HSEsol run on hexagonal Ni₂La₂GeAs (P6̄m2), neutral interstitial Ge, 24-atom cell finished: electronic DOS in a window of about ±0.4 eV centered on the Fermi energy = 0.338 states/eV per atom
SCAN+rVV10 run on monoclinic ordered Cd₀.₃₇₅Zn₀.₆₂₅S₀.₂₅Te₀.₇₅ (Cm), Au-on-Cd substitution (next to 1 S and 3 Te), 1 in 6 (remark: doubtful: it includes the strain energy of another functional's geometry) finished: energy of substitution = 1.23 eV
DFT (r2SCAN) run on wolframite-type InVO4 (P2/c), P substituting for O (2-fold site), 12.5% P finished: a-axis lattice constant = 4.832 angstrom, length of lattice vector b = 6.139 angstrom, c-axis length = 5.103 angstrom, average nearest-neighbor distance at the doped site = 1.643 angstrom, ΔV/V (per-atom volumes) = 13.78 %
MS0 run on TaMoSe4, neutral Mo-on-Ta antisite in a sheet, 36-atom cell finished: electronic DOS in a window of about ±0.4 eV centered on the Fermi energy = 0.445 states/eV per atom
rMS-RPBEl run on tetragonal Pt (I4/mmm) finished: electronic DOS in a window of about ±0.4 eV centered on the Fermi energy = 1.047 states/eV per atom
BLYP run on Cs2Al2P2O9 (P-1), neutral P vacancy, 45-atom cell finished: cell spin magnetic moment = 1.002 μB, highest spin moment of any atom = 0.480 μB
HISS run on monoclinic NbAlO₄ (C2/m) finished: calculated largest Eg near the Fermi energy = 6.020 eV, calculated HOMO-LUMO gap = 6.020 eV
PET-OMAD-S (machine-learned potential) run on tetragonal AlRh₂Ti (I4/mmm), neutral antisite Ti on the Al sublattice, 32-atom cell, from the pure elements finished: formation energy = 1.11 eV